DFT results

With HSE, we obtain for self-trapped holes (a peroxide at charge +2) in amorphous Ga-Zn oxide (Ga:Zn = 1:1) (on atoms within a few Å of an O site at the top of the valence band, originally bonded to Zn at 1.89 Å, Zn at 1.90 Å, Zn at 1.91 Å) (remark: a learned potential made the glass; not checked against measurements, and a related check on crystals missed; a single hole may be bound too weakly; one site in one model; a lower form of another sort isn't counted) a charge-state transition level (+2/+1) under the CBM of 2.28 eV, a charge-state transition level (+1/0) under the CBM of 2.56 eV, a charge-state transition level (+2/+1) referenced to the VBM of 0.57 eV and a charge-state transition level (+1/0) referenced to the VBM of 0.29 eV.
Calculations on HNMe2 adsorbed on bare Ti(0001) (molecular adsorption, coverage 0.84 nm⁻²) with rev-vdW-DF2 (remark: the same calculation in r2SCAN+rVV10 missed its lab check; the program warned about an electronic state) yield an adsorption energy E_ads (negative = exothermic) of -1.38 eV.
Calculations on gaseous Sn(NH2)3 (name: triamidotin) with binary-encounter-Bethe (BEB) theory on Hartree-Fock orbitals with an ωB97M-V threshold (remark: not checked against measurements) yield a total ionization cross section at an incident electron energy of 50 eV of 11.0 Å², a total ionization cross section at an incident electron energy of 70 eV of 11.6 Å², a total ionization cross section at an incident electron energy of 100 eV of 11.2 Å², a total ionization cross section at an incident electron energy of 200 eV of 8.84 Å², a total ionization cross section at an incident electron energy of 500 eV of 5.15 Å² and a total ionization cross section at an incident electron energy of 1000 eV of 3.11 Å².
With HSE06 on r²SCAN geometries, we obtain for an O atom (neighbours Ga at 1.96 Å (which has 4 O), Ga at 2.01 Å (5 O), In at 2.14 Å (6 O), In at 2.48 Å (6 O); 2.43 Å from the defect) at an O vacancy (charge +1; the missing O was bonded to 3 Ga; nearest metals Ga at 1.6 Å, Ga at 1.9 Å, Ga at 2.2 Å, In at 3.2 Å and Ga at 3.7 Å) in In-Ga-O in the amorphous phase (In:Ga at. ratio 1:2) (remark: a learned potential made the glass; this form is never the stable one in HSE06) a s-like net spin within the atom's PAW radius of 0.007 electrons and a p-electron spin moment of the atom within its PAW sphere of 0.036 electrons.
With rev-vdW-DF2, we obtain for an ordered monolayer of the sulfonic acid C18H38O3S (R-SO3H → RSO3* + H*, R = octadecyl, H* on a surface anion) on bare monoclinic WO3(001) (3.69 molecules per nm², 2 per cell) a n(gauche) for the tail bonds of 0 per cell, a mean count of surface attachment bonds of 1 per molecule and an average O–W bond length (molecule–surface) of 2.09 Å.
Calculations on the gas-phase dissociative electron attachment e⁻ + CMe4 → tBu + CH3⁻ (parent molecule: neopentane) with B2GP-PLYP-D3(BJ)//ωB97X-D3(BJ) (remark: not checked against measurements) yield a 0 K thermochemical threshold energy of 3.60 eV.
With LAK on r²SCAN geometries, we obtain for ZnO (P63mc) at a doping level of 1.2×10²¹ cm⁻³ (2.78% substitution of Zn by Mo) (non-SOC calculation, ordered array of charge-neutral dopants, undoped r2SCAN cell parameters, dopant point group 3m) (remark: not checked against measurements) a calculated average energy above Ev of the dopant-induced gap band in the majority-spin channel of 0.82 eV, a calculated lowest energy of the dopant-induced majority-spin band in the gap, referenced to the top of the valence band of 0.80 eV, a calculated energy from the top of the valence band to the top of the majority-spin impurity band within the bandgap of 0.85 eV, a majority-spin in-gap impurity band (IB) filling factor of 100 %, a projection of the spin-up (majority) in-gap impurity band onto the Mo atom of 68 % and a weight of the majority-spin in-gap impurity band on the neighbors of Mo of 20 %.
With r²SCAN, we obtain for substitutional chlorine in diamond-cubic Ge (remark: this charge state isn't settled) a Bader charge of the Cl atom in charge state -2 of -0.66 e.
Calculations on the Al-terminated θ-CuAl2(110) / 11 atomic planes of Ta-terminated rock-salt TaN(111) / Al-terminated θ-CuAl2(110) junction (films in order from the bottom, supercell of 3/7/3 surface cells, strained ≤ 2.1% to match, close-packed rows of each film at 17° then 17° to those of the film below) with PBEsol + Landauer transport (remark: the same calculation in r2SCAN missed its lab check on sharp joins of pure metals; an idealized interface; may not be converged; a lower structure may exist) yield a RA product of 5.09 fΩ m², a mean electron reflectance of 82.3 % and an area-normalised Landauer conductance, G/A of 0.1618 ×10¹⁵ S/m².
With r²SCAN+rVV10 on rescaled PBEsol geometries, we obtain for MoSi2(530) surface (C11b structure, unreconstructed, vicinal to (110)) (remark: not checked against measurements) a specific surface energy of 2.78 J/m^2.
Calculations on an isolated system of one neutral tellurium atom and one neutral hafnium atom (lowest electronic state found, classical scattering, repulsive part of the potential, vs. center-of-mass energy) with scalar-relativistic Hartree-Fock (remark: not checked against measurements) yield a diffusion cross-section Q⁽¹⁾ at E = 100 eV of 5.87 Å², a diffusion cross-section Q⁽¹⁾ at E = 300 eV of 3.70 Å², a diffusion cross-section Q⁽¹⁾ at E = 1000 eV of 2.08 Å² and a diffusion cross-section Q⁽¹⁾ at E = 3000 eV of 1.17 Å².
Calculations on the band of the bend of CH bonded to three C (the higher in wavenumber of 2 such; 24 modes per cell) on diamond(100)-(2×1), with one H on each dimer atom (1.0 nm² per periodic cell) with rev-vdW-DF2 (remark: not checked against measurements) yield an IIR per cell (E ⊥ surface) of 0.0 km/mol.
Calculations on the reaction Ir(cyclo[CCH2CH2CHCHCH2CH2CH])* → Ir* + cyclo[CCH2CH2CHCHCH2CH2CH]* on Si-terminated IrSi(011) (axes b < a < c) with optB88-vdW//rev-vdW-DF2 (remark: this method puts whole depositions too far uphill) yield a ΔE_rxn (species adsorbed separately) of 1.48 eV.
Calculations on antipolar orthorhombic (Pbca) ZrO2 with Nb on 3.12% of the cation sites and N on 1.56% of the anion sites (stress-free, one quasi-random Zr31NbO63N cell) with r²SCAN+rVV10 (remark: not checked against measurements) yield a shortest pseudocubic lattice parameter of 5.027 Å, an intermediate axis length of the pseudocubic unit cell of 5.080 Å and a long-axis lattice parameter of the pseudocubic cell of 5.259 Å.
Calculations on a fluorine–fluorine defect pair (F_O–F_O) in low quartz (SiO2) (charge 0, atom: Si with 1 F at 1.60 Å, 2 O at 1.62 to 1.63 Å and 1 Si at 2.33 Å, 1.1 Å from the defect) with PBEsol ΔSCF on r²SCAN geometries (remark: such values missed their lab check; the frozen core may make Si's shifts 10 to 20% too large) yield a binding-energy shift of the Si 2p photoemission peak from its position in the defect-free material of -0.44 eV.
With LAK on r²SCAN geometries, we obtain for an O atom (bonded to 2 In and 3 Zn; 3.07 Å from the defect) at interstitial H (charge +1; as a hydroxyl; nearest metals Zn at 2.5 Å, In at 2.5 Å, In at 2.7 Å, In at 2.7 Å and In at 2.8 Å) in In-Zn-O in the amorphous phase (In:Zn at. ratio 1:2) (remark: such values missed their lab check; a learned potential made the glass) a C_Q(¹⁷O) of 2.51 MHz.
With r²SCAN, we obtain for shear displacement of 1/2[1-10] across the (110) slip plane in MgO [Fm-3m] (ε⊥ = −3% (tension positive), energies as enthalpies at the resulting constant normal stress) (remark: not checked against measurements) an unstable stacking fault energy γ_usf with relaxation only normal to the slip plane of 1486 mJ/m², a position of the unstable stacking fault as a fraction of the slip vector (normal relaxation only) of 0.5 and a τ_max (relaxed only along the normal) of 18.34 GPa.
Calculations on hafnium-site palladium in monoclinic HfO2 [P21/c] (total magnetization (μB): 1 for q = -3, 0 for q = -4) with r²SCAN (remark: it has rearranged away from the named sites; this method missed its lab check) yield a charge-state transition level (-3/-4) referenced to the VBM of 3.90 eV and a charge-state transition level (-3/-4) under the CBM of 0.69 eV.
With ωB97M-V//ωB97X-D3(BJ), we obtain for the gas-phase dissociative ionization e⁻ + ZnEt2(AsH3) → ZnEt(AsH3) + C2H5⁺ + 2 e⁻ (remark: not checked against measurements) a 0 K thermochemical threshold energy of 10.86 eV.
With RPBE on rescaled r²SCAN geometries, we obtain for a freestanding 0.64-nm-thick (0001)-oriented thin film of Ru [P63/mmc] (3 atomic planes, ordered array of 7.9 H adatoms per nm² on the upper surface) (remark: not checked against measurements) an energy of adsorption per hydrogen atom from 1/2 H2, negative when bound, neglecting zero-point vibrations of -0.38 eV.
Calculations on randomly placed B atoms on Si sites in TiSi2 [Fddd] (2.9 per 100 lattice sites, or 4% of the Si sites, atoms at rest, averaged over directions) with LDA + Kubo-Greenwood on PBEsol geometries (remark: not checked against measurements; over 15% unsure, as the sampled cells differ; the extrapolation to zero broadening is over 20% unsure; may be somewhat high, as the method gives the perfect crystal a resistivity too) yield a residual (zero-temperature) resistivity of 8.5 uOhm cm and a concentration-normalised residual resistivity of the defects of 3.0 μΩ cm per % of sites.
With one-shot HSE06 on r²SCAN+rVV10 orbitals and geometries, we obtain for a free-standing (111) film of 5 cation layers cut from polar orthorhombic (Pca21) Hf0.5Zr0.5O2 (polar axis c, Hf and Zr in alternate planes, with 2 × (O replaced by 2 F) on each face per 45 Å² cell) (remark: not checked against measurements) an E(parent bulk) − E(monoclinic P21/c bulk) of 66.1 meV per cation and an ionisation energy minus that of the adsorbate-free film (taken from the bulk valence band edge, mean of both sides) of 0.85 eV.
With r²SCAN-D4/SMD//B3LYP-D4, we obtain for the aqueous cleavage of the Si-C bond of SiF3-CH2SiH3 (a cluster model of SiC or SiCO) by acid hydrolysis with H3O⁺ (3 further explicit waters, etchant at 1 mol/L, associative path) (remark: this method missed its lab check; probably too high, as the hydronium must stay beside the bond) an effective activation Gibbs energy at 25 °C (maximum rise above the lowest preceding minimum, reactants included) of 165.6 kJ/mol and a log₁₀(k_TST/s⁻¹) per bond (25 °C, [etchant] = 1 M) of -16.2.
Calculations on the reaction 5 Ni(acac)2(g) + 13 Al(C2H5)3(g) → Ni5Al3(s) + 10 Al(C2H5)2(acac)(g) + 19 C2H4(g) + 19/2 H2(g) (acac: acetylacetonate) with r²SCAN+rVV10//rev-vdW-DF2 (remark: this method missed its lab check, putting depositions too far uphill) yield a ΔEel for the reaction of -8.81 eV, a Gibbs free energy of reaction at 200 °C and 1 bar partial pressure of each gas of -23.16 eV, a Gibbs free energy of reaction at 300 °C and 1 bar partial pressure of each gas of -25.63 eV and a Gibbs free energy of reaction at 400 °C and 1 bar partial pressure of each gas of -28.09 eV.